First-principles data

We ran r²SCAN on a (11-21) slab of BaSi4O9 in #150 and found that its specific surface energy is 1.17 J/m². When MnCo4Al5 in #83 is calculated with r²SCAN, the formation energy is -0.46 eV atom⁻¹.